ordered Sn0.2Si0.8C [I-4m2]; r²SCAN; computed E_gap: 1.45 eV
intermetallic Y2RhZn [P4/mmm], biaxially strained by +3% in the (001) plane; GGA-PBEsol; mean biaxial stress (tension positive): 3.660 GPa
BiSbSTe2 [R3m], biaxially strained by +1% in the (0001) plane; r2SCAN+D4; total energy per atom referenced to zero strain: 1.494 meV per atom; mean biaxial stress (tension positive): 0.786 GPa
ordered K1.5Li0.5CrO4 [P-3m1]; PET-OMat-S+D3(BJ) (machine-learned potential); lowest Γ-point phonon frequency excluding acoustic modes (imaginary reported as negative): 42.86 cm^-1
silver indium germanide Ag2InGe [Fm-3m], same cell size and shape as Ni2InGe; GGA-PBEsol; average DOS within approximately ±0.2 eV of the Fermi level: 0.465 states/eV per atom; mean Fermi velocity ⟨vF⟩: 8.145 10⁵ m/s
manganese metal (Mn) [Im-3m]; r²SCAN (remark: not the ground state); magnetic moment per atom: 1.10 μB per atom
WMoP2As2 [Cm], +2% biaxial strain in the (100) plane; PET-OMAD-S (machine-learned potential); total energy per atom referenced to zero strain: 11.64 meV per atom; mean biaxial stress (tension positive): 5.922 GPa
cadmium aluminum tin oxide CdAl2SnO6 [P-3m1], biaxially strained by -1.5% in the (0001) plane; rev-vdW-DF2; atomic volume: 11.8 A^3/atom